First-principles data

DFT-r2SCAN run on Li2YbGeOS3 in Cm finished: quadrupole coupling size (Ge) = 15.0 MHz, highest NQR line (Ge) = 2.33 MHz, field gradient Vzz (O) = 8.90 ×10²¹ V/m², field gradient's asymmetry (O) = 0.06, quadrupole coupling size (O) = 5.51 MHz, highest NQR line (O) = 1.65 MHz
DFT-r2SCAN run on Ca2YBiO6 in R3 finished: electron mass (in the ab plane) = 0.80 m_e, electron mass (along c) = 0.75 m_e
DFT-r2SCAN run on Nd4Cu2O7 in C2/m finished: bulk modulus = 126 GPa
r2SCAN+rVV10 run on Rb2CaCdBr6 in P21/c finished: mean Bader basin volume (Rb) = 28.8 Å³, mean Bader basin volume (Ca) = 13.6 Å³, mean Bader basin volume (Cd) = 16.8 Å³, mean Bader basin volume (Br) = 40.0 Å³